MoSSe, two-dimensional (2D) nanosheet, biaxially strained in plane by +2% by PBE0@PBE -> calculated smallest valence-to-conduction band gap at the same k-point 2.600 eV
C40 CrSi₂ by DFT-PBE -> calculated bandgap energy 0.35 eV; vs expt.: band gap 0.34 eV (300 K, bulk sample)
barium lanthanum copper oxide BaLaCu₂O₆ [P4/mmm] by SevenNet-0 (machine-learned potential) (remark: without LO-TO splitting) -> highest-frequency Γ mode without LO–TO splitting 425 cm^-1
In₂CO [P3m1] by DFT-PBE -> near-Fermi-level density of states (DOS, window half-width ≈ 0.2 eV) 0.199 states/eV per atom, average band velocity magnitude at E_F 4.035 10⁵ m/s
intermetallic MnCo₇ [Cmm2], under uniaxial strain of +3% in the [100] direction by DFT-PBE -> unit cell dimension a 5.116 Å, lattice parameter b 8.150 Å, length of lattice vector c 4.268 Å, density ρ 8.724 g/cm3, mean nearest-neighbour (NN) spacing 2.467 Å, d_min(Mn–first shell) 2.480 Å
intermetallic W₂CoNi [P4/mmm] by DFT-PBE (remark: not the ground state) -> net magnetization 0.27 μ_B/atom
Al2S2Te [I41md] by DFT-PBEsol -> calculated smallest valence-to-conduction band gap at the same k-point 2.621 eV
PtAs2 [C2/c] by PET-OMat-S (machine-learned potential) (remark: without LO-TO splitting) -> highest-frequency Γ mode without LO–TO splitting 272 cm^-1
copper tin oxide CuSn₅O₆ [P4mm], ε_biax = +2.4% in the (001) plane by DFT (LDA) -> mean atomic volume 16.4 Å3/atom
In₃AlN₃Sb [Pm] by PET-OMat-S (machine-learned potential) (remark: without LO-TO splitting) -> highest-frequency Γ mode without LO–TO splitting 647 cm^-1
ScInSi₂O₇ [C2] by DFT-PBE -> electron effective mass m* 0.53 m₀
Sn3N4 [I-43d] by DFT-PBE -> density ρ 6.392 g/cm3, mean nearest-neighbour (NN) spacing 2.076 Å, unit cell dimension a 7.538 Å, minimum distance from Sn to any other atom 2.076 Å; vs expt.: Sn3N4 (γ, spinel, Fd-3m): density 7.42 g/cm³
indium gallium copper oxide InGaCuO₄ [R3m] by CHGNet 0.3.0 (machine-learned potential) -> lowest zone-centre optic mode frequency (negative when imaginary) 75.87 cm^-1
YPaO4 [I41/amd], +4.5% biaxial strain in the (001) plane by DFT-r2SCAN -> total (electronic + ionic) dielectric constant 31.5
nickel silicide NiSi [Pmmn] by DFT-r2SCAN -> near-Fermi-level density of states (DOS, window half-width ≈ 0.2 eV) 0.267 states/eV per atom, average band velocity magnitude at E_F 5.847 10⁵ m/s
CoVS₂Br₂, two-dimensional (2D) nanosheet, biaxially strained in plane by +2.25% by PET-OMat-S (machine-learned potential) -> E_strained − E_unstrained 6.489 meV atom⁻¹, avg. in-plane σ_2D (tension > 0) 1.694 N/m